DFT results

Within DFT-r2SCAN, Hf2ZrO in Cc is found to have a DOS near EF (about ±0.2 eV) of 0.304 states/eV per atom, a G_Hill of 78.24 GPa, a polycrystalline Young's modulus (Hill) of 200.3 GPa, a Poisson's ratio (Hill) of 0.280, a longitudinal wave velocity of the polycrystalline aggregate of 4.811 km s⁻¹ and a polycrystalline shear wave velocity of 2.660 km s⁻¹. Within rev-vdW-DF2, Al₂GaS₃ in C2/m is found to have an enthalpy of formation of -0.90 eV/atom. Within MN15-L, VAg₃ in P6₃/mmc is found to have a theoretical bandgap of 0.00 eV. Within vdW-DF3-opt1, AgSnGaF6 in P3 is found to have a theoretical minimum direct energy gap of 3.611 eV.